Calculated properties

Formula & Case & Theory & Remark & log10(k_−1/s⁻¹) for the reverse step at 400 °C & Decadic logarithm of the reaction probability per incident molecule at 400 °C \\
\hline
bare W(110) & reaction MoCl5 → MoCl4* + Cl* at a full inhibitor layer of benzotriazole (bound by benzotriazole → C6H5N3*; 2.0 per nm²), 1.48 nm² cell, gas at 10 Pa & transition-state theory on r²SCAN+rVV10 & not checked against measurements; an unconfirmed saddle; the inhibitors move aside, over an unknown barrier; with estimated vibrations & 9.3 & 0.0 \\